DFT-r2SCAN predicts that copper substituting for gallium together with added hydrogen near the amorphous Al2O3/amorphous InGaZnO4 interface (within non-crystalline InGaZnO4, 1.9 Å from interface no. 1) (remark: one site in one model; includes a wider rearrangement of the stack; not checked against measurements) has a binding energy relative to interstitial H 4.7 Å into amorphous InGaZnO4, bound positive, midgap Fermi level of amorphous InGaZnO4 of 0.08 eV.